Task: estimate the optB88-vdW result for LaNi2In (space group P6_3/mmc).
Answer: average DOS within approximately ±0.4 eV of the Fermi level 0.736 states/eV per atom

Q: What does DFT (PBEsol) give for the (010) surface of TbH2O2Cl (space group P21/m) (5.4 Å film) (remark: not the ground state)?
A: The valence band maximum below the vacuum level is 4.70 eV.